Simulation summary

When Sn3TiS3Se5 (P3m1) ((0001) plane strained biaxially by +0.5%) is calculated with vdW-DF-cx, the calculated minimum direct band gap is 0.377 eV. We ran r²SCAN on Ga3Y (Pm-3m) and found that its ν_H is 0.263, its isotropic aggregate V_P is 4.523 km s⁻¹, its speed of sound (shear waves, polycrystal) is 2.566 km s⁻¹ and its Debye temperature from elastic wave velocities is 317.4 K.